DFT results

CCSD(T)//ωB97X-D3(BJ) gives gaseous [LiI]2 (name: lithium iodide dimer) (remark: not checked against measurements) a VIE of 9.24 eV, an IE_ad (rearranged cation structure) of 8.40 eV, a vertical electron affinity of 0.20 eV, an EA (adiabatic, to the rearranged anion) of 0.39 eV and an anion vertical detachment energy (after anion rearrangement) of 1.51 eV.
r²SCAN-D4//ωB97X-D3(BJ) predicts that gaseous Mg(SH)2 (name: bis(sulfanyl)magnesium) (remark: not checked against measurements) has a VIE of 8.98 eV, an adiabatic ionization potential of 9.03 eV, a vertical electron affinity of 0.37 eV, an EA (adiabatic) of 1.02 eV and a VDE of the anion of 1.68 eV.
PBE0-D3(BJ)//ωB97X-D3(BJ) gives gaseous TeF (name: tellurium monofluoride) (remark: not checked against measurements) a VIE of 9.20 eV, an adiabatic ionization potential of 9.15 eV, a vertical electron affinity of 1.99 eV and a VDE of the anion of 2.15 eV.
PBE0-D3(BJ)//ωB97X-D3(BJ) predicts that gaseous AsH2(NEtMe) (name: (ethylmethylamino)arsine) (remark: not checked against measurements) has a VIE of 8.18 eV.